NaYCo4O8 (F-43m), Pt substituting for Co, 1 in 8 / PBEsol (remark: doubtful: the moment doesn't fit the electron count, so bands are partly filled on this k-mesh) / total spin magnetic moment of the cell 0.569 Bohr magnetons / maximum local spin moment 0.105 Bohr magnetons
ICl (Cm, no. 8), Va_Cl (q = 0) center (1-fold site), 32-site supercell / EV93 / total spin magnetic moment of the cell 1 Bohr magnetons / maximum local spin moment 0.270 Bohr magnetons
NaCaCoH6 (F-43m, no. 216), Va_Ca (q = 0) center, 36-site supercell / LDA / total spin magnetic moment of the cell 2 Bohr magnetons / maximum local spin moment 0.438 Bohr magnetons
MgLaCuP2 (P3m1, no. 156), Sb_Mg center, substitution level 1/6 / HSE06 (remark: doubtful) / total spin magnetic moment of the cell 0.500 Bohr magnetons / maximum local spin moment 0.031 Bohr magnetons
NaCl-type CdS, vanadium on the Cd site, 3.7% V doping / r²SCAN / total spin magnetic moment of the cell 2.99 Bohr magnetons / maximum local spin moment 2.521 Bohr magnetons
K2FeGeTe4 (I-42m, no. 121), Va_Fe (q = 0) center, 32-site supercell / r2SCAN+rVV10 / total spin magnetic moment of the cell 14 Bohr magnetons / maximum local spin moment 3.688 Bohr magnetons
CdHgZn2S4 (P-42m), neutral Cd vacancy, 32-atom cell / WC (remark: doubtful: the moment doesn't fit the electron count, so bands are partly filled on this k-mesh) / total spin magnetic moment of the cell 0.904 Bohr magnetons / maximum local spin moment 0.147 Bohr magnetons
Rb2ReCl6 (Fm-3m, no. 225), Va_Cl (q = 0) center, 36-site supercell / r²SCAN (remark: not the ground state) / total spin magnetic moment of the cell 13 Bohr magnetons / maximum local spin moment 2.596 Bohr magnetons
SnSSe (R3m, no. 160), Va_S (q = 0) center (site 1 of 2), 24-site supercell / PBEsol (remark: doubtful) / total spin magnetic moment of the cell 0.145 Bohr magnetons / maximum local spin moment 0.021 Bohr magnetons
GaAl2N2P (P1, no. 1), Va_Al (q = 0) center (site 2 of 4), 24-site supercell / HSE06 (remark: doubtful) / total spin magnetic moment of the cell 0.333 Bohr magnetons / maximum local spin moment 0.246 Bohr magnetons
CdI2-type SiS2, Mo_Si center, substitution level 1/9 / rVV10 / total spin magnetic moment of the cell 2 Bohr magnetons / maximum local spin moment 1.283 Bohr magnetons
Nb2Mn3Ge (R-3m), neutral Ge vacancy, 24-atom cell / HSEsol (remark: doubtful) / total spin magnetic moment of the cell 35.16 Bohr magnetons
Li2CuAsS4 (I-42m, no. 121), Sb_S center, substitution level 1/20 / r²SCAN / total spin magnetic moment of the cell 1 Bohr magnetons / maximum local spin moment 0.299 Bohr magnetons
YNpSb2 (P4/mmm, no. 123), Nb_Np center, substitution level 1/8 / r²SCAN (remark: doubtful) / total spin magnetic moment of the cell 29.69 Bohr magnetons
ZrVSi2O7 (C2), neutral O vacancy (site 2 of 4), 33-atom cell / r²SCAN / total spin magnetic moment of the cell 9 Bohr magnetons / maximum local spin moment 2.597 Bohr magnetons
D024 TiPt3, Rh_Ti center (site 2 of 2), substitution level 1/12 / PBEsol (remark: doubtful: two programs disagree under PBEsol) / total spin magnetic moment of the cell 1.277 Bohr magnetons / maximum local spin moment 0.570 Bohr magnetons